DFT results

formula; space group; system; method; remark; result
BeCu2SiSe4; Pmm2; -; B1WC; doubtful: it includes the strain energy of another functional's geometry; ΔE relative to the I-42m configuration 40.08 meV per atom
Na2InGaTe4; Pmm2; -; PBE0; doubtful: it includes the strain energy of another functional's geometry; ΔE relative to the I-42m configuration 4.537 meV per atom
HgK2SiTe4; P4/nbm, No. 125; P-42m configuration, 100% heteroatomic pairs; HSE06; -; ΔE relative to the I-42m configuration 16.94 meV per atom
As2SbSn4; P1, No. 1; -; BEEF-vdW; doubtful: it includes the strain energy of another functional's geometry; ΔE relative to the I-42m configuration 12.20 meV per atom
MgHgZn2Te4; Ama2; -; PBEsol; -; "ΔE relative to the I-42m configuration 1.898 meV per atom; reciprocal of the direction-averaged inverse hole effective mass 0.168 m_e"
AlCu2Se4Tl; Ama2, No. 40; -; LDA; doubtful: it includes the strain energy of another functional's geometry; ΔE relative to the I-42m configuration 33.42 meV per atom
MgLi2SiS4; C2; -; B3LYP; doubtful: it includes the strain energy of another functional's geometry; ΔE relative to the I-42m configuration -13.03 meV per atom
MgGa2GeN4; Pmm2; -; PBEsol; doubtful: it relaxed to a cell whose proportions differ from the given one's by over 8%; ΔE relative to the I-42m configuration 59.37 meV per atom
Ag2Cl4CuLi; Pmm2, No. 25; -; r²SCAN; -; ΔE relative to the I-42m configuration -0.018 meV per atom
Ga4Sb2SnTe; Fmm2, No. 42; Fmm2 atomic arrangement; LDA; doubtful: it includes the strain energy of another functional's geometry; ΔE relative to the I-42m configuration 13.34 meV per atom
Cu2GeMgTe4; Pmm2, No. 25; -; PBEsol+D3(BJ); doubtful: it includes the strain energy of another functional's geometry; ΔE relative to the I-42m configuration 21.06 meV per atom
As4BeGe2Hg; P1, No. 1; -; PBEsol; -; ΔE relative to the I-42m configuration 11.14 meV per atom
CuMg2S4Sc; Pmm2, No. 25; -; optB88-vdW; doubtful: it includes the strain energy of another functional's geometry; ΔE relative to the I-42m configuration 48.47 meV per atom
Bi4CaCs4Mg2Sr; Ama2, No. 40; -; LDA; doubtful: it includes the strain energy of another functional's geometry; ΔE relative to the I-42m configuration 12.34 meV per atom
Hg2SeTe; I212121, No. 24; -; HSE06; doubtful: it includes the strain energy of another functional's geometry; ΔE relative to the I-42m configuration -1.079 meV per atom
CdHg3S4; Pc, No. 7; -; PET-OMAD-S (machine-learned potential); -; ΔE relative to the I-42m configuration -0.405 meV per atom
In4SnSb2Se; C2; -; r²SCAN; -; ΔE relative to the I-42m configuration 8.299 meV per atom
CrCu2Se4; Aem2, No. 39; -; SevenNet-0 (machine-learned potential); doubtful: it includes the strain energy of another functional's geometry; ΔE relative to the I-42m configuration 99.83 meV per atom
Ga4GeSb2Te; Fmm2, No. 42; Fmm2 atomic arrangement; HSE06; doubtful: it includes the strain energy of another functional's geometry; ΔE relative to the I-42m configuration 11.59 meV per atom
Cd3HgTe4; Amm2, No. 38; -; HSE06; -; ΔE relative to the I-42m configuration -0.526 meV per atom
AuCu2GaTe4; Pmm2; -; r2SCAN-L; doubtful: it includes the strain energy of another functional's geometry; ΔE relative to the I-42m configuration 4.987 meV per atom
BaAg2SnSe4; P-42c; -; BLYP; doubtful: it includes the strain energy of another functional's geometry; ΔE relative to the I-42m configuration 134.0 meV per atom
Hg4SSeTe2; P1, No. 1; -; HSE06; doubtful: it includes the strain energy of another functional's geometry; ΔE relative to the I-42m configuration -4.620 meV per atom
Al4AsSb3; Amm2, No. 38; -; AM05; doubtful: it includes the strain energy of another functional's geometry; ΔE relative to the I-42m configuration 11.80 meV per atom
Cu2HgSnTe4; C2, No. 5; -; r²SCAN; -; ΔE relative to the I-42m configuration 3.182 meV per atom
LiHg2TlTe4; Ama2; -; r²SCAN; doubtful: it includes the strain energy of another functional's geometry; ΔE relative to the I-42m configuration 2.060 meV per atom
CuZn2AlTe4; Aem2; -; r2SCAN0; doubtful: it includes the strain energy of another functional's geometry; ΔE relative to the I-42m configuration 12.08 meV per atom
ZnIn2SnP4; Pmm2; -; HSE06; -; ΔE relative to the I-42m configuration 29.04 meV per atom
P4PdSn3; Pc, No. 7; -; vdW-DF2; doubtful: it includes the strain energy of another functional's geometry; ΔE relative to the I-42m configuration 23.68 meV per atom
As4In2MgSn; C2, No. 5; -; PET-MAD-S 1.6 (machine-learned potential); -; ΔE relative to the I-42m configuration 3.472 meV per atom
CuGaSe4Zn2; Pmm2, No. 25; -; WC; doubtful: it includes the strain energy of another functional's geometry; ΔE relative to the I-42m configuration 35.13 meV per atom
AZTS (Ag2ZnSnS4); Ama2, No. 40; -; r2SCAN50; doubtful: it includes the strain energy of another functional's geometry; ΔE relative to the I-42m configuration 14.10 meV per atom